amorphous In-Ga-Zn oxide (In:Ga:Zn = 1:3:6), O atom (bonded to 1 Ga and 2 Zn at 1.84 to 1.94 Å), defect-free, quenched sample 7; HSE06 on r2SCAN geometries (remark: such values missed their lab check; a learned potential made the glass); quadrupole coupling C_Q of ¹⁷O: 3.28 MHz
amorphous mixed oxide of indium, gallium and zinc in the atomic proportions 1:2:1, mean spectrum of 64 random O atoms, non-defective, convolved with a 1 eV broadening function, energies calibrated using the peak observed for ZnO; r2SCAN with a full core hole (remark: such values missed their lab check; a learned potential made the glass); onset of the O K-edge absorption (where the cross-section reaches 0.25 Mb): 532.18 eV; centroid of the O K-edge absorption (over 528 to 548 eV): 538.62 eV; peak energy of the O K-edge absorption (the only peak): 534.4 eV
reaction SiH2Cl2* → SiH2Cl* + Cl* on Si-terminated PtSi(011) (axes b < a < c) precovered with 6.3 Cl per nm², slab area 1.58 × 10⁻¹⁴ cm² per cell; rev-vdW-DF2 (remark: this method missed its lab check on clean surfaces' barriers; the barrier may be too high, as the path starts above the reactants' lowest state; the surface itself rearranges; the layer rearranges into a higher form than its reference, and a lower one may exist; it binds differently on the clean surface); energy of the transition state less that on the clean surface, both relative to the gas: 1.85 eV
MoP (P-6m2), Y migration by the vacancy mechanism, on Mo's site, paired with a vacancy of Mo; DFT-r2SCAN (remark: this method missed its lab check; a structure wasn't relaxed in its final electronic state); activation energy of diffusion at a fixed vacancy concentration: 3.79 eV